Calculated properties

| compound | space group | functional | computed widest gap near the Fermi level [eV] | computed gap between filled and empty levels [eV] |
|---|---|---|---|---|
| Mg$_{3}$GaAlN$_{4}$ | No. 9 | r²SCAN0 | 4.407 | 4.407 |